First-principles data

A substitutional C impurity at the O site in monoclinic zirconium dioxide (space group #14) (charge +3, spin 1/2, on the O site with 3 Zr at a mean 2.09 Å, about C1 symmetry, nucleus: Zr with 7 O at 2.09 to 2.23 Å, 2.92 Å from the atom with the most spin) was studied in PBEsol on HSE06 geometries (remark: the isotropic part is numerically unsure by about 3 MHz; the isotropic part lacks core polarization), where its isotropic hyperfine parameter a for zirconium-91 equals -8.11 MHz.